- gas-phase dissociation AlMe2(iPr)⁻ → AlMe(iPr)⁻ + CH3: ωB97M-V//ωB97X-D3(BJ) (remark: not checked against measurements; the ion is at best metastable) reaction energy for dissociation at 0 K 2.53 eV
- gas-phase dissociation CoCl2(py)⁻ → CoCl(py) + Cl⁻, py: pyridine: ωB97M-V//ωB97X-D3(BJ) (remark: not checked against measurements) reaction energy for dissociation at 0 K 1.62 eV